{"formula": "adsorbate-free hexagonal-phase La2O3(0001)", "case": "ordered monolayer of the sulfonic acid C12H26O3S (R-SO3H → RSO3* + H*, R = dodecyl, H* on a surface anion), grafting density 2.99 molecules/nm², 2 per simulation cell", "xc": "rev-vdW-DF2", "remark": "this kind of calculation missed its lab check; such tilts were far too large; includes a rearrangement of the surface", "tail tilt ⟨θ⟩ from the surface normal [deg]": 58}